Task: estimate the r2SCAN+D3(BJ) result for Na substituting for Ba (site 2 of 2) in Ba3HfSn2O9 (space group P-3m1) (1 in 9) (remark: doubtful).
Answer: net μ_spin per cell 1 Bohr magnetons